First-principles data

substrate-free Hf₀.₅Zr₀.₅O₂ film 6 cation layers thick, cut parallel to the (1̄11) plane of the monoclinic P21/c crystal, Hf and Zr in alternate planes, with 2 H2O taken up on each face, doped with 1 Ti for Hf per 44 Å² cell, dopants in the middle layers; PBEsol on r2SCAN+rVV10 geometries (remark: not checked against measurements); solution energy relative to rutile TiO₂ and monoclinic HfO₂: 0.303 eV per Ti
substrate-free ZrO₂ film with a thickness of 6 cation layers, cut parallel to the (111) plane of the polar Pca21 crystal, polar axis c, with 1 × (OH⁻ added on the positive face and H⁺ added on the negative face), doped with 1 Ti for Zr per 46 Å² cell, dopants in the outermost cation layer at the polarization's negative face; r2SCAN on r2SCAN+rVV10 geometries (remark: not checked against measurements); solution energy relative to rutile TiO₂ and monoclinic ZrO₂: 0.186 eV per Ti